optB88-vdW gives a (010) film of MoPt$_{2}$Si$_{2}$Ge (about 9 Å thick (on the ordered crystal's own axes)) a vacuum work function of 4.47 eV.
HSE06+D3(BJ) gives neutral germanium on the tin site (next to 3 S and 3 Se) in SnGeSSe$_{3}$ (space group #156) (36-atom cell) a calculated largest spacing between adjacent energy levels near the Fermi level of 0.543 eV and a calculated highest occupied to lowest unoccupied eigenvalue gap of 0.543 eV.
PBEsol+DMFT predicts that a sulfur-for-oxygen substitution in CaCu$_{3}$O$_{4}$ (space group #65) (25% S) has a largest persistent d-electron local moment in the paramagnet of 0.418 μ_B and a largest instantaneous d-shell moment m$_{inst}$ of 0.860 μ_B.
DFT-PBEsol gives Au substituting for Ni (site 2 of 3) in Mn2IrNi3Ga2 (space group P-4m2) (1 in 12) an electronic density of states near the Fermi level (within about 0.4 eV) of 0.579 states/eV per atom, a spin polarisation near the Fermi level of 14.36 %, a net magnetic moment of the simulation cell (spin only) of 31.74 μ_B and a largest single-site spin moment (m$_{max}$) of 3.306 μ_B.